formula & space group & case & theory & minimum C-Ru distance [angstrom] \\
\hline
Ru & P63/mmc & W-C pair (W on Ru's site and interstitial C), 96-site supercell, 3.60 Å apart, sharing 2 host neighbours, C beside 6 Ru & DFT-r2SCAN & 1.99 \\